Relaxed structures from a DFT study of interstitial O near the interface of amorphous Al2O3 on monolayer MoS2

They can include metastable forms and reference structures, such as a clean host or a free molecule. Learned potentials proposed many of the starting structures, and made any amorphous part.

A periodic cell (Al60H8Mo16O95S32), relaxed in r2SCAN+rVV10:
211
Lattice="12.6898 0 0 0 10.9897 0 0 0 19.6064" pbc="T T T"
S 3.647 1.483 1.518
S 6.821 1.483 1.526
S 9.989 1.479 1.538
S 2.051 4.222 1.542
S 5.232 4.226 1.522
S 8.404 4.227 1.53
S 11.581 4.225 1.525
S 0.47 6.974 1.502
S 3.657 6.969 1.508
S 6.821 6.974 1.527
S 9.981 6.985 1.527
S 2.069 9.721 1.522
S 5.239 9.722 1.521
S 8.403 9.725 1.532
S 11.543 9.726 1.544
S 0.448 1.496 1.603
Mo 2.066 0.566 3.08
Mo 5.231 0.566 3.077
Mo 8.399 0.565 3.091
Mo 11.565 0.557 3.108
Mo 0.47 3.333 3.119
Mo 3.647 3.313 3.084
Mo 6.815 3.313 3.086
Mo 9.992 3.318 3.088
Mo 2.064 6.066 3.063
Mo 5.232 6.054 3.078
Mo 8.402 6.058 3.083
Mo 11.576 6.065 3.069
Mo 0.46 8.803 3.061
Mo 3.658 8.795 3.07
Mo 6.82 8.808 3.083
Mo 9.981 8.81 3.1
S 3.652 1.477 4.628
S 6.81 1.482 4.643
S 9.983 1.486 4.648
S 5.231 4.227 4.642
S 8.401 4.228 4.644
S 2.072 4.257 4.64
S 11.567 4.256 4.628
S 0.479 6.979 4.619
S 3.648 6.971 4.631
S 6.814 6.975 4.639
S 9.993 6.973 4.636
S 2.055 9.695 4.589
S 5.229 9.723 4.635
S 11.58 9.708 4.649
S 0.479 1.481 4.655
S 8.396 9.725 4.653
H 1.927 10.609 6.552
H 8.362 7.003 6.795
H 3.311 2.382 7.248
H 9.289 2.51 7.299
O 2.332 2.674 7.262
O 11.358 3.646 7.362
O 2.331 10.929 7.371
O 4.775 2.08 7.739
O 11.67 6.668 7.671
O 8.545 6.941 7.743
O 10.567 9.216 7.67
O 12.393 0.706 7.825
O 0.78 8.966 7.818
O 9.565 1.853 7.948
O 6.673 4.607 8.032
O 1.096 5.409 8.037
Al 1.426 1.353 8.133
O 3.868 4.817 8.073
Al 12.022 5.002 8.163
Al 10.257 7.615 8.219
Al 12.031 9.95 8.211
Al 11.445 2.189 8.298
Al 0.805 7.216 8.271
O 2.761 7.628 8.286
Al 5.269 3.65 8.401
Al 2.19 4.073 8.432
Al 2.57 9.434 8.445
O 4.58 9.951 8.41
Al 7.143 6.128 8.641
O 5.64 7.186 8.554
Al 5.2 0.669 8.696
Al 3.981 6.447 8.732
O 0.558 2.807 9.024
O 6.858 1.18 9.143
Al 8.569 1.544 9.402
Al 5.556 8.778 9.351
O 2.399 1.175 9.604
O 11.6 4.963 9.903
O 10.123 7.287 9.918
O 0.236 7.395 9.954
O 12.044 9.977 9.997
O 9.403 0.176 10.135
O 11 2.073 10.059
O 2.595 3.798 10.134
O 5.241 3.415 10.189
O 6.912 9.444 10.198
O 2.176 9.74 10.187
O 7.6 6.274 10.349
O 4.877 0.589 10.498
O 3.757 6.179 10.481
Al 1.546 2.412 10.595
O 8.052 2.689 10.674
Al 11.265 0.376 10.817
Al 3.124 0.224 10.933
Al 6.232 1.985 10.882
Al 11.645 3.507 10.864
Al 11.565 6.561 10.854
O 4.682 8.608 10.868
Al 0.62 8.898 10.887
Al 8.259 10.212 11.041
Al 3.982 4.477 11.101
Al 8.935 7.247 11.336
O 0.27 0.935 11.354
Al 3.475 7.559 11.602
Al 5.622 10.039 11.716
O 0.454 3.294 11.808
Al 6.835 5.712 11.834
O 9.196 8.942 11.775
O 7.066 0.271 11.97
O 1.801 7.902 11.968
O 2.614 1.729 12.111
Al 8.823 3.241 12.14
O 10.5 3.75 12.169
O 10.232 6.378 12.165
O 5.321 5.019 12.281
O 12.585 5.802 12.319
O 12.07 8.444 12.286
O 3.888 10.399 12.393
O 10.66 10.927 12.465
O 5.886 2.365 12.636
O 2.866 4.432 12.623
O 7.704 4.43 12.751
O 7.732 6.911 12.781
Al 0.788 1.576 12.916
Al 10.562 9.203 13.028
Al 0.974 4.469 13.112
O 8.813 1.882 13.235
Al 0.601 7.312 13.228
O 6.175 9.118 13.162
Al 10.967 5.198 13.264
O 4.002 7.164 13.31
Al 7.072 1.329 13.636
Al 3.212 2.767 13.596
Al 10.299 1.096 13.716
Al 6.088 3.911 13.717
O 1.417 0.093 13.83
Al 3.154 10.877 13.861
O 11.991 1.58 14.044
Al 3.356 5.639 14.037
O 1.474 2.887 14.111
Al 4.887 8.457 14.143
O 1.539 5.83 14.203
Al 8.119 5.871 14.178
O 12.156 4.338 14.354
O 9.631 4.923 14.436
O 9.303 8.923 14.356
O 4.334 3.951 14.483
O 3.757 1.356 14.625
O 1.223 8.32 14.567
O 11.729 6.916 14.711
Al 7.472 9.224 14.705
O 6.864 2.696 14.849
O 11.67 9.749 14.765
O 6.913 10.979 14.804
O 6.565 5.35 14.851
O 3.695 9.584 14.932
Al 0.177 10.988 15.064
O 9.784 0.453 15.223
Al 12.547 2.832 15.395
O 6.019 8.271 15.459
Al 12.673 5.584 15.745
O 3.625 5.898 15.838
O 8.504 6.687 15.8
Al 12.576 8.393 15.788
Al 10.249 6.97 15.922
Al 9.95 9.767 15.961
Al 9.869 4.313 16.123
O 0.405 1.313 16.244
O 10.748 2.792 16.232
Al 4.39 4.358 16.262
Al 4.039 1.44 16.394
Al 2.739 9.507 16.407
O 0.646 4.069 16.512
O 8.18 9.686 16.451
O 0.973 9.851 16.491
Al 6.985 2.809 16.621
Al 7.071 5.585 16.635
O 0.871 6.973 16.646
Al 7.008 0.07 16.655
Al 9.813 1.376 16.706
O 11.002 5.538 16.671
O 10.914 8.391 16.692
O 3.344 3.026 16.807
O 5.697 1.373 16.896
O 8.289 4.185 16.853
O 2.996 0.179 17.142
O 5.875 4.156 17.081
Al 2.57 6.605 17.105
Al 5.492 8.133 17.135
O 8.123 1.479 17.155
O 3.542 8.159 17.27
O 10.515 10.967 17.504
Al 1.259 0.58 17.59
Al 1.938 3.745 17.633
O 6.274 6.739 17.694
O 5.861 9.841 17.664
H 11.258 10.867 18.117
O 2.542 5.263 18.205
H 5.194 10.325 18.163
O 1.521 2.221 18.503
H 0.253 9.885 18.791
O 0.338 10.838 18.892
H 0.972 2.216 19.301

A periodic cell (Al60H8Mo16O95S32, charge -1, net moment 1 μB), relaxed in r2SCAN+rVV10:
211
Lattice="12.6898 0 0 0 10.9897 0 0 0 19.6064" pbc="T T T"
S 3.625 1.544 1.504
S 6.797 1.543 1.51
S 9.964 1.542 1.519
S 2.026 4.281 1.527
S 5.207 4.286 1.508
S 8.379 4.289 1.511
S 11.558 4.287 1.507
S 0.449 7.036 1.484
S 3.633 7.03 1.495
S 6.795 7.035 1.514
S 9.955 7.047 1.509
S 2.05 9.78 1.507
S 5.214 9.781 1.508
S 8.378 9.785 1.516
S 11.516 9.785 1.528
S 0.423 1.562 1.586
Mo 11.553 6.128 3.05
Mo 0.436 8.865 3.045
Mo 2.042 0.628 3.064
Mo 5.209 0.626 3.064
Mo 8.376 0.626 3.075
Mo 11.54 0.62 3.089
Mo 0.445 3.395 3.105
Mo 3.622 3.372 3.073
Mo 6.793 3.373 3.072
Mo 9.969 3.381 3.07
Mo 2.039 6.127 3.051
Mo 5.209 6.114 3.068
Mo 8.38 6.119 3.069
Mo 3.635 8.855 3.06
Mo 6.797 8.869 3.073
Mo 9.957 8.871 3.086
S 0.451 1.542 4.644
S 3.627 1.535 4.617
S 6.788 1.542 4.631
S 9.96 1.551 4.633
S 2.045 4.316 4.634
S 5.207 4.284 4.632
S 8.381 4.287 4.632
S 11.543 4.324 4.618
S 0.452 7.04 4.608
S 3.622 7.03 4.622
S 6.793 7.034 4.629
S 9.971 7.033 4.624
S 2.027 9.759 4.576
S 5.206 9.785 4.626
S 8.373 9.788 4.643
S 11.558 9.774 4.635
H 1.972 10.595 6.534
H 8.342 6.966 6.774
H 3.288 2.345 7.249
H 9.27 2.4 7.259
O 2.312 2.636 7.275
O 11.355 3.579 7.356
O 2.329 10.891 7.386
O 10.556 9.169 7.647
O 4.761 2.041 7.749
O 11.652 6.614 7.66
O 8.527 6.901 7.722
O 12.389 0.657 7.83
O 0.767 8.919 7.82
O 9.554 1.786 7.945
O 6.658 4.566 8.033
O 1.08 5.362 8.036
Al 1.416 1.307 8.146
O 3.856 4.777 8.082
Al 12.006 4.946 8.137
Al 10.241 7.576 8.192
Al 12.009 9.898 8.205
Al 11.426 2.127 8.287
Al 0.779 7.167 8.262
O 2.747 7.582 8.283
Al 5.256 3.609 8.403
Al 2.178 4.034 8.44
Al 2.546 9.385 8.437
O 4.58 9.91 8.408
Al 7.132 6.09 8.625
O 5.629 7.148 8.552
Al 5.184 0.627 8.695
Al 3.971 6.41 8.73
O 6.845 1.132 9.143
O 0.548 2.762 9.05
Al 5.551 8.74 9.349
Al 8.558 1.487 9.397
O 2.404 1.137 9.611
O 11.584 4.902 9.881
O 10.103 7.24 9.893
O 0.215 7.344 9.945
O 12.031 9.922 9.989
O 9.395 0.128 10.138
O 10.996 2.01 10.051
O 2.588 3.767 10.143
O 5.236 3.377 10.194
O 6.911 9.396 10.202
O 2.173 9.69 10.182
O 7.589 6.236 10.333
O 4.871 0.54 10.504
O 3.752 6.15 10.483
Al 1.555 2.368 10.602
O 8.045 2.643 10.661
Al 11.288 0.326 10.816
Al 11.665 3.442 10.835
Al 11.542 6.496 10.806
Al 3.113 0.169 10.931
Al 6.223 1.942 10.878
O 4.677 8.576 10.867
Al 0.608 8.852 10.868
Al 8.255 10.169 11.043
Al 3.978 4.445 11.095
Al 8.93 7.208 11.317
O 0.285 0.882 11.365
Al 3.459 7.538 11.596
Al 5.621 9.999 11.717
O 0.458 3.254 11.814
Al 6.832 5.674 11.82
O 9.196 8.899 11.776
O 7.064 0.237 11.967
O 1.784 7.862 11.962
O 2.622 1.696 12.125
Al 8.822 3.196 12.12
O 10.507 3.687 12.142
O 10.227 6.324 12.135
O 5.317 4.989 12.281
O 12.57 5.753 12.292
O 12.068 8.422 12.294
O 3.879 10.355 12.402
O 10.665 10.892 12.466
O 5.881 2.331 12.634
O 2.862 4.408 12.625
O 7.705 4.389 12.731
O 7.735 6.872 12.761
Al 0.792 1.543 12.912
Al 10.558 9.17 13.02
Al 0.976 4.44 13.099
O 8.815 1.848 13.227
Al 10.958 5.129 13.221
Al 0.558 7.256 13.18
O 6.18 9.089 13.164
O 3.998 7.151 13.306
Al 7.07 1.299 13.634
Al 3.214 2.742 13.6
Al 10.304 1.068 13.709
Al 6.089 3.881 13.71
O 1.424 0.058 13.842
Al 3.161 10.859 13.87
O 11.999 1.552 14.049
Al 3.359 5.622 14.022
O 1.476 2.865 14.115
Al 4.891 8.439 14.144
O 1.531 5.831 14.177
Al 8.124 5.839 14.157
O 12.159 4.319 14.339
O 9.635 4.885 14.41
O 9.324 8.891 14.364
O 4.334 3.932 14.481
O 1.242 8.274 14.536
O 3.761 1.336 14.638
O 11.754 6.922 14.697
Al 7.477 9.21 14.715
O 6.869 2.674 14.84
O 6.571 5.325 14.835
O 11.709 9.722 14.776
O 6.911 10.963 14.805
O 3.691 9.564 14.948
Al 0.182 10.986 15.075
O 9.8 0.43 15.22
Al 12.559 2.822 15.389
O 6.021 8.257 15.463
Al 12.68 5.578 15.723
O 3.627 5.893 15.818
O 8.515 6.655 15.773
Al 12.576 8.387 15.809
Al 10.254 6.965 15.888
Al 9.946 9.75 15.974
Al 9.877 4.3 16.106
O 0.421 1.307 16.249
O 10.761 2.78 16.224
Al 4.392 4.355 16.259
Al 4.058 1.439 16.405
O 0.658 4.069 16.497
Al 2.79 9.525 16.46
O 8.187 9.66 16.451
O 1.014 9.822 16.472
Al 7.027 0.049 16.65
Al 6.994 2.789 16.611
O 11.009 5.531 16.638
Al 7.081 5.563 16.62
O 0.895 6.978 16.605
Al 9.828 1.361 16.698
O 10.916 8.369 16.695
O 3.35 3.02 16.805
O 8.299 4.165 16.837
O 5.714 1.359 16.9
O 8.138 1.464 17.144
O 5.882 4.136 17.063
Al 2.585 6.604 17.097
Al 5.521 8.113 17.144
O 3.011 0.191 17.173
O 3.566 8.147 17.286
O 10.531 10.953 17.496
Al 1.272 0.598 17.605
Al 1.945 3.748 17.63
O 6.288 6.708 17.683
O 5.875 9.823 17.664
H 11.267 10.853 18.119
O 2.565 5.26 18.184
H 5.259 10.289 18.241
O 1.52 2.232 18.5
H 0.276 9.883 18.811
O 0.327 10.841 18.869
H 1.013 2.219 19.33

A periodic cell (Al60H8Mo16O95S32, charge -2), relaxed in r2SCAN+rVV10:
211
Lattice="12.6898 0 0 0 10.9897 0 0 0 19.6064" pbc="T T T"
S 3.62 1.513 1.5
S 6.793 1.515 1.51
S 9.959 1.514 1.522
S 2.018 4.258 1.51
S 5.205 4.26 1.502
S 8.374 4.263 1.512
S 11.548 4.263 1.508
S 0.437 7.013 1.487
S 3.628 7.007 1.491
S 6.792 7.01 1.512
S 9.95 7.021 1.515
S 2.042 9.755 1.506
S 5.21 9.754 1.506
S 8.374 9.758 1.52
S 11.51 9.759 1.532
S 0.413 1.532 1.583
Mo 2.033 6.103 3.046
Mo 0.431 8.84 3.048
Mo 2.036 0.602 3.062
Mo 5.204 0.598 3.063
Mo 8.37 0.6 3.077
Mo 11.534 0.594 3.093
Mo 3.617 3.347 3.062
Mo 6.786 3.346 3.07
Mo 0.438 3.369 3.097
Mo 9.963 3.353 3.073
Mo 5.204 6.088 3.063
Mo 8.373 6.092 3.072
Mo 11.547 6.099 3.057
Mo 3.628 8.832 3.059
Mo 6.79 8.842 3.074
Mo 9.952 8.844 3.093
S 0.448 1.52 4.643
S 3.622 1.513 4.612
S 6.781 1.516 4.632
S 9.953 1.523 4.639
S 2.04 4.291 4.621
S 5.197 4.258 4.626
S 8.373 4.26 4.634
S 11.54 4.29 4.623
S 0.449 7.013 4.61
S 3.615 7.003 4.617
S 6.784 7.006 4.63
S 9.964 7.005 4.631
S 2.023 9.736 4.58
S 11.553 9.748 4.642
S 5.199 9.758 4.626
S 8.365 9.761 4.646
H 1.974 10.643 6.535
H 8.458 6.977 6.839
H 3.335 2.408 7.239
H 9.377 2.552 7.347
O 2.359 2.697 7.263
O 11.365 3.692 7.438
O 2.358 10.949 7.37
O 4.825 2.112 7.726
O 11.708 6.69 7.734
O 10.593 9.226 7.714
O 8.604 6.945 7.794
O 0.799 8.981 7.841
O 12.418 0.726 7.869
O 9.627 1.87 7.981
O 6.72 4.63 8.039
Al 1.453 1.374 8.141
O 3.907 4.838 8.069
O 1.13 5.431 8.076
Al 12.054 5.029 8.246
Al 0.823 7.235 8.313
Al 10.302 7.639 8.294
O 2.805 7.651 8.279
Al 12.047 9.966 8.259
Al 11.498 2.231 8.363
Al 5.314 3.674 8.4
Al 2.226 4.091 8.441
Al 2.573 9.448 8.433
O 4.67 9.994 8.356
O 5.693 7.202 8.535
Al 5.274 0.703 8.672
Al 7.19 6.141 8.674
Al 4.028 6.47 8.724
O 0.588 2.828 9.033
O 6.922 1.233 9.139
Al 5.627 8.815 9.296
Al 8.633 1.579 9.435
O 2.422 1.209 9.6
O 11.658 5.009 9.99
O 10.174 7.295 9.99
O 0.303 7.416 10.007
O 12.078 9.985 10.039
O 11.038 2.123 10.127
O 2.633 3.801 10.129
O 9.46 0.203 10.159
O 5.297 3.443 10.188
O 6.982 9.474 10.153
O 2.217 9.766 10.163
O 7.628 6.283 10.387
O 4.922 0.626 10.461
O 3.803 6.188 10.469
Al 1.565 2.427 10.621
O 8.114 2.728 10.698
O 4.74 8.634 10.795
Al 3.163 0.25 10.893
Al 11.321 0.394 10.86
Al 6.287 2.008 10.885
Al 0.673 8.927 10.927
Al 11.666 3.558 10.957
Al 11.641 6.622 10.966
Al 8.312 10.224 11.046
Al 4.02 4.472 11.093
O 0.307 0.958 11.389
Al 8.975 7.261 11.396
Al 3.542 7.6 11.556
Al 5.664 10.066 11.668
O 9.231 8.961 11.809
O 7.102 0.305 11.933
O 0.495 3.334 11.853
Al 6.862 5.716 11.876
O 1.903 8.002 12.004
O 2.631 1.714 12.118
Al 8.866 3.273 12.184
O 10.533 3.815 12.261
O 5.34 5.022 12.312
O 10.282 6.446 12.263
O 12.159 8.445 12.349
O 3.922 10.404 12.313
O 12.636 5.85 12.419
O 10.697 10.924 12.495
O 5.925 2.38 12.632
O 2.942 4.367 12.593
O 7.729 4.438 12.788
O 7.757 6.916 12.817
Al 0.812 1.601 12.951
O 6.233 9.145 13.094
Al 10.62 9.193 13.086
O 8.835 1.888 13.245
Al 1.039 4.505 13.169
O 4.115 7.17 13.21
Al 0.843 7.364 13.325
Al 11.033 5.29 13.381
Al 7.085 1.333 13.638
Al 3.249 2.771 13.601
Al 10.304 1.089 13.736
Al 6.089 3.898 13.768
Al 3.169 10.885 13.77
O 1.422 0.106 13.875
Al 3.535 5.612 13.948
O 11.985 1.606 14.056
O 1.506 2.901 14.143
O 1.732 5.878 14.099
Al 4.945 8.472 14.054
Al 8.123 5.885 14.225
O 9.298 8.898 14.379
O 3.836 1.325 14.52
O 4.347 3.932 14.521
O 12.206 4.38 14.471
O 9.647 4.957 14.505
Al 7.482 9.231 14.697
O 11.64 9.698 14.748
O 1.343 8.361 14.761
O 3.733 9.568 14.785
O 6.918 10.98 14.788
O 6.883 2.68 14.863
O 6.569 5.34 14.853
O 11.699 6.873 14.857
Al 0.133 10.951 15.073
O 9.792 0.441 15.242
Al 12.498 2.806 15.442
O 6.036 8.259 15.393
O 3.757 5.976 15.708
Al 12.536 8.332 15.827
O 8.452 6.673 15.867
Al 12.515 5.522 15.989
Al 10.179 6.965 16.022
Al 2.487 9.284 16.018
Al 9.912 9.753 15.982
O 10.674 2.79 16.249
Al 9.765 4.299 16.183
O 0.341 1.278 16.268
Al 4.007 1.311 16.292
Al 4.208 4.383 16.411
O 8.158 9.676 16.464
O 0.805 9.831 16.542
Al 6.969 0.032 16.645
Al 6.895 2.776 16.635
Al 6.955 5.558 16.646
Al 9.757 1.359 16.727
O 3.275 2.861 16.684
O 0.535 3.99 16.666
O 10.87 8.393 16.747
O 10.871 5.512 16.824
O 0.808 6.828 16.778
O 2.921 0.037 16.914
O 5.648 1.32 16.873
O 8.189 4.167 16.901
Al 2.57 6.555 16.913
Al 5.362 8.111 17.023
O 5.775 4.117 17.076
O 3.428 8.14 17.097
O 8.066 1.459 17.168
Al 1.262 0.438 17.535
Al 1.944 3.566 17.581
O 5.767 9.799 17.596
O 10.458 10.972 17.562
O 6.124 6.729 17.653
O 2.849 5.053 17.831
H 5.016 10.289 17.953
H 11.253 10.895 18.111
O 1.604 2.078 18.507
H 0.198 9.868 18.822
O 0.34 10.815 18.915
H 1.007 2.057 19.271

A periodic cell (Al60H8Mo16O95S32), relaxed in r2SCAN+rVV10:
211
Lattice="12.6898 0 0 0 10.9897 0 0 0 19.6064" pbc="T T T"
S 3.648 1.618 1.53
S 6.814 1.617 1.527
S 9.986 1.615 1.529
S 2.052 4.358 1.548
S 5.228 4.36 1.526
S 8.398 4.363 1.52
S 11.582 4.364 1.514
S 0.477 7.113 1.504
S 3.655 7.102 1.518
S 6.814 7.109 1.529
S 9.977 7.119 1.516
S 2.074 9.854 1.539
S 5.236 9.857 1.529
S 8.398 9.858 1.525
S 11.546 9.857 1.537
S 0.448 1.623 1.595
Mo 2.066 0.704 3.091
Mo 5.23 0.7 3.088
Mo 8.398 0.698 3.083
Mo 11.562 0.69 3.101
Mo 3.646 3.446 3.094
Mo 6.816 3.448 3.087
Mo 0.465 3.467 3.113
Mo 9.992 3.46 3.077
Mo 2.061 6.201 3.075
Mo 5.231 6.187 3.087
Mo 8.402 6.192 3.079
Mo 11.577 6.203 3.059
Mo 0.458 8.937 3.071
Mo 3.659 8.927 3.083
Mo 6.821 8.942 3.087
Mo 9.98 8.944 3.091
S 3.648 1.61 4.644
S 6.816 1.617 4.648
S 9.985 1.629 4.632
S 8.406 4.364 4.644
S 11.565 4.401 4.625
S 0.469 7.112 4.63
S 3.646 7.102 4.645
S 6.819 7.107 4.643
S 9.994 7.108 4.632
S 2.052 9.834 4.607
S 5.233 9.855 4.646
S 0.468 1.617 4.657
S 2.062 4.385 4.652
S 5.233 4.358 4.651
S 11.573 9.846 4.651
S 8.4 9.86 4.652
H 1.889 10.683 6.623
H 8.335 7.05 6.776
H 8.83 1.638 6.94
H 3.186 2.338 7.318
O 11.385 3.535 7.297
O 2.224 2.67 7.364
O 2.211 10.962 7.492
O 11.653 6.565 7.727
O 8.523 6.94 7.72
O 10.548 9.159 7.721
O 12.276 0.681 7.827
O 9.333 1.593 7.756
O 4.72 2.099 7.766
O 0.727 8.932 7.897
Al 11.089 2.028 8.036
O 6.667 4.613 7.966
O 3.901 4.87 8.025
O 1.084 5.381 8.057
Al 12.023 4.861 8.18
Al 10.242 7.547 8.212
Al 1.254 1.384 8.254
Al 0.739 7.173 8.327
O 2.725 7.63 8.337
Al 11.983 9.912 8.28
Al 5.281 3.663 8.376
Al 2.273 4.148 8.386
O 4.53 9.962 8.43
Al 2.481 9.43 8.5
Al 7.125 6.123 8.596
O 5.626 7.199 8.564
Al 5.185 0.674 8.68
Al 3.974 6.478 8.745
O 6.853 1.138 9.128
O 0.47 2.808 9.241
Al 8.601 1.484 9.414
Al 5.488 8.783 9.362
O 2.266 1.16 9.695
O 10.647 1.993 9.775
O 11.589 4.781 9.907
O 10.108 7.191 9.908
O 0.208 7.353 10.03
O 2.706 3.873 10.075
O 12.035 9.989 10.078
O 9.318 0.04 10.176
O 5.3 3.481 10.181
O 6.842 9.399 10.242
O 7.584 6.2 10.307
O 2.149 9.71 10.276
O 4.831 0.665 10.463
O 3.757 6.209 10.505
Al 1.697 2.573 10.607
O 8.014 2.604 10.677
Al 11.795 3.112 10.67
Al 11.057 0.3 10.818
Al 11.536 6.366 10.771
Al 3.126 0.228 10.937
Al 6.204 1.979 10.853
O 4.621 8.612 10.894
Al 0.571 8.882 10.982
Al 4.041 4.521 11.108
Al 8.188 10.115 11.096
Al 8.927 7.113 11.301
O 12.444 1.282 11.392
Al 3.413 7.571 11.637
O 0.577 3.383 11.817
Al 6.851 5.603 11.788
O 9.113 8.811 11.798
Al 5.638 9.947 11.757
O 7.034 0.193 12.016
O 2.579 1.763 12.085
Al 8.857 3.131 12.101
O 10.587 3.482 12.056
O 10.213 6.191 12.105
O 1.746 7.879 12.124
O 5.33 4.995 12.316
O 12.551 5.755 12.31
O 11.991 8.413 12.356
O 3.951 10.444 12.393
O 10.544 10.801 12.535
O 5.85 2.311 12.632
O 2.885 4.456 12.632
O 7.712 4.32 12.707
O 7.742 6.793 12.742
Al 0.667 1.751 12.843
Al 10.447 9.08 12.987
Al 1.013 4.523 13.119
Al 10.954 4.916 13.097
O 8.809 1.808 13.235
Al 0.438 7.226 13.193
O 6.223 9.026 13.186
O 4.015 7.154 13.324
O 0.733 10.156 13.266
Al 7.07 1.263 13.635
Al 3.206 2.772 13.6
Al 6.085 3.842 13.711
O 1.606 0.296 13.814
Al 10.301 1.039 13.751
Al 3.359 10.869 13.909
Al 3.386 5.636 14.045
O 12.01 1.54 14.084
O 1.482 2.915 14.132
Al 8.13 5.735 14.112
O 1.558 5.929 14.199
Al 4.979 8.354 14.183
O 12.19 4.36 14.333
O 9.647 4.78 14.323
O 4.325 3.942 14.498
O 9.434 8.675 14.467
O 3.794 1.376 14.667
O 12.078 7.195 14.742
O 6.852 2.629 14.844
O 6.57 5.273 14.826
Al 7.536 9.159 14.792
O 6.942 10.914 14.825
O 3.772 9.522 14.937
Al 0.247 10.909 15
O 11.636 9.807 15.174
O 9.757 0.466 15.276
Al 12.599 2.833 15.413
O 6.085 8.224 15.518
Al 0.06 5.664 15.713
O 8.498 6.57 15.727
O 3.656 5.917 15.842
Al 10.162 7.127 15.805
Al 9.925 4.345 16.049
Al 12.528 8.419 16.091
O 1.231 9.604 16.06
Al 10.04 9.825 16.128
O 0.523 1.262 16.209
O 10.828 2.823 16.264
Al 4.432 4.377 16.273
Al 4.105 1.48 16.436
O 11.022 5.659 16.436
O 0.691 4.122 16.505
Al 2.926 9.535 16.489
O 8.249 9.642 16.473
Al 7.031 2.775 16.611
Al 7.123 5.529 16.608
Al 7.078 0.044 16.672
Al 9.856 1.418 16.74
O 0.956 7.019 16.7
O 3.373 3.045 16.835
O 8.352 4.139 16.797
O 5.748 1.338 16.919
O 10.858 8.323 16.876
O 5.92 4.115 17.07
O 3.038 0.213 17.178
O 8.16 1.466 17.184
Al 2.643 6.644 17.151
Al 5.607 8.089 17.209
O 3.667 8.162 17.335
O 10.512 0.025 17.605
Al 1.374 0.775 17.634
Al 1.984 3.833 17.643
O 6.36 6.665 17.707
O 5.953 9.806 17.701
H 11.34 10.86 18.097
O 2.65 5.299 18.229
H 5.406 10.249 18.359
O 1.539 2.339 18.542
O 0.378 10.723 18.571
H 0.676 10.117 19.252
H 1.017 2.326 19.366
